amorphous Si3N4 with 4.3×10¹⁴ cm⁻² NH2 and 4.3×10¹⁴ cm⁻² NH, reaction N-H* + HfCl4 → N-HfCl3* + HCl at a full inhibitor layer of hexafluoroacetylacetone (enol) (bound by Hhfac + NH2* → C5HO2F6* + NH3; 1.7 per nm²), lateral cell area: 1.16 nm²
functional: r2SCAN+rVV10
remark: one patch of a glass that a learned potential made; the slab has a lower form
Bader charge of the reacting N atom at the transition state: -1.77 e
Bader charge of the reacting H atom at the transition state: 0.36 e
Bader charge of the reacting Hf atom at the transition state: 2.51 e
Bader charge of the reacting Cl atom at the transition state: -0.44 e

otherwise bare GaN(11-20), reaction H* + H* → H2(g) (recombinative desorption) at two bonded surface atoms (Ga-H and N-H), 1.14 nm² slab cell
functional: r2SCAN+rVV10
Bader charge of the reacting N atom at the transition state: -1.58 e
Bader charge of the reacting Ga atom at the transition state: 1.61 e

InN(0001) surface with spectator H adatoms away from the reaction site, reaction In(CH3)3(g) + NH2* → NH(In(CH3)2)* + CH4(g) (exchange with a surface group; the two bonds swap partners) at a surface In atom, H-covered to 0.75 monolayer, next to an H-covered In, 1.30 nm² periodic surface cell
functional: r2SCAN+rVV10
remark: the surface rearranged as it relaxed
Bader charge of the reacting N atom at the transition state: -1.31 e
Bader charge of the reacting H atom at the transition state: 0.35 e
Bader charge of the reacting In atom at the transition state: 1.29 e
Bader charge of the reacting C atom at the transition state: -0.40 e

AlN(0001), with NH2 on three in four of the top Al atoms and NH3 on the rest, reaction N-H* + Hf(MeCp)2Me(OMe) → N-Hf(MeCp)2Me* + MeOH (with that N pulled off the surface, so that the unit has no bond to the surface; Hf(MeCp)2Me(OMe) = methoxo(methyl)bis(methylcyclopentadienyl)hafnium), 1.00 nm² cell
functional: r2SCAN+rVV10
remark: the polar slab has an unscreened field
Bader charge of the reacting N atom at the transition state: -1.32 e
Bader charge of the reacting H atom at the transition state: 0.60 e
Bader charge of the reacting Hf atom at the transition state: 2.26 e
Bader charge of the reacting O atom at the transition state: -1.24 e

a-HfO2 slab with 6.7 surface OH per nm², reaction [C6H6N]* + Hf(MeCp)2Me(OMe) → Me* + [C6H6N]Hf(MeCp)2(OMe) (Hf(MeCp)2Me(OMe) = methoxo(methyl)bis(methylcyclopentadienyl)hafnium) at a full inhibitor layer of aniline (bound by aniline + OH* → C6H6N* + H2O; 4.2 per nm²), less one molecule per cell,, lateral cell area: 1.19 nm²
functional: r2SCAN+rVV10
remark: one patch of a glass that a learned potential made
Bader charge of the reacting N atom at the transition state: -1.30 e
Bader charge of the reacting C atom at the transition state: -0.44 e

methylated a-SiO2 (SiOCH model) with 2.8 Si-CH3 and 1.4 OH per nm², reaction [C4H12NSi]* + CoCp(CO)2 → [C4H12NSi]Co(C5H5)(CO)* + CO (CoCp(CO)2 = dicarbonyl(cyclopentadienyl)cobalt) at a full inhibitor layer of bis(dimethylamino)dimethylsilane (bound by SiMe2(NMe2)2 + H* → SiC4H12N* + C2H7N; 0.7 per nm²), lateral cell area: 1.45 nm²
functional: r2SCAN+rVV10
remark: one patch of a glass that a learned potential made; the slab may have a lower form
Bader charge of the reacting N atom at the transition state: -1.43 e
Bader charge of the reacting Co atom at the transition state: 0.78 e
Bader charge of the reacting C atom at the transition state: 0.98 e

bare Mo(110), reaction C6H6N* + H2 → aniline + H* at a full inhibitor layer of aniline (bound by aniline → C6H6N* + ½ H2; 2.6 per nm²), 1.54 nm² cell
functional: r2SCAN+rVV10
Bader charge of the reacting N atom at the transition state: -1.10 e

clean Ir(111), reaction NMe2* + H* → HNMe2 (ligand's removal by adsorbed hydrogen; following HNMe2 → NMe2* + H*), 1.02 nm² slab cell
functional: r2SCAN+rVV10
Bader charge of the reacting N atom at the transition state: -0.99 e
Bader charge of the reacting H atom at the transition state: 0.09 e

clean Ru(0001), reaction C5H7O2* + NH3 → Hacac + NH2* at a full inhibitor layer of acetylacetone (enol) (bound by Hacac → C5H7O2* + ½ H2; 2.5 per nm²), lateral cell area: 1.57 nm²
functional: r2SCAN+rVV10
Bader charge of the reacting N atom at the transition state: -1.11 e
Bader charge of the reacting H atom at the transition state: 0.31 e

bare (100) face of TiN, reaction BuCCH → C6H10* (in which its C bonds to the surface's N; BuCCH = 1-hexyne), lateral cell area: 1.16 nm²
functional: r2SCAN+rVV10
Bader charge of the reacting N atom at the transition state: -1.56 e

a-Al2O3 slab with 7.2 surface OH per nm², reaction [C6H6N]* + Mo(CO)6 → [C6H6N]Mo(CO)5* + CO at a full inhibitor layer of aniline (bound by aniline + OH* → C6H6N* + H2O; 4.5 per nm²), less one molecule per cell,, lateral cell area: 1.11 nm²
functional: r2SCAN+rVV10
remark: one patch of a glass that a learned potential made; the slab has a lower form
Bader charge of the reacting N atom at the transition state: -1.48 e
Bader charge of the reacting Mo atom at the transition state: 1.46 e
Bader charge of the reacting C atom at the transition state: 1.11 e